Simulation summary

Crystal  Symmetry  Case  Functional  Remark  Result
OH-terminated amorphous SiO₂ (4.1 OH nm⁻²)  -  reaction O-H* + Zr(NMe2)4 → O-Zr(NMe2)3* + HNMe2 (first ligand exchange), slab area 1.45 nm² per cell  r²SCAN+rVV10  not checked against measurements; one patch of a glass that a learned potential made  initial-state adsorption energy ΔE_ads (negative if energetically favourable) -1.13 eV; final-state energy with the by-product desorbed, referenced to the isolated reactants (best site found) -1.89 eV
ZrHfO₄  Pc, monoclinic  V_O-Si_Hf pair, polar orthorhombic phase, Hf and Zr in alternate (001) planes, charge +1, spin 1/2, on the O site with 2 Hf and 2 Zr at a mean 2.19 Å, about C1 symmetry, nucleus: O with 2 Zr at 2.03 to 2.18 Å and 1 Hf at 2.09 Å, 3.5 Å from the atom with the most spin  HSE06  this charge is never the stable one  Fermi contact hyperfine coupling a_iso of ¹⁷O -5.52 MHz; ¹⁷O dipolar hyperfine coupling T (A∥ = a_iso + 2T) -2.55 MHz; ¹⁷O nuclear quadrupole coupling e²Qq/h 1.87 MHz; asymmetry of the EFG tensor 0.45; spin density integrated over the atom's Voronoi cell 0.031 electrons; Ns↑ − Ns↓ in the atom's PAW sphere 0.001 electrons
3C-SiC  F4̄3m, cubic  P_Si-B_Si pair, 3C polytype, charge 0, Cs symmetry, local vibrational mode: the highest of 4, mostly of atoms other than the defect's P and B, in a phonon gap  RPBE at r²SCAN's lattice  its lab check passed, but had no case like this  harmonic frequency ω 718 cm⁻¹
the aqueous cleavage of the Si-C bond of SiF3-C≡CH (a cluster model of a low-k film, as made or after a plasma) by OH⁻  -  3 further explicit waters, etchant at 1 mol/L, associative path  DLPNO-CCSD(T)/CBS//B3LYP-D4 plus ωB97M-V/SMD solvation  this method missed its lab check  Gibbs free energy of activation ΔG‡ at 25 °C for the greatest climb from the reactants or any previously reached minimum 86.0 kJ/mol; log10 of the Eyring rate constant per bond (s⁻¹) at 25 °C and 1 M etchant -2.3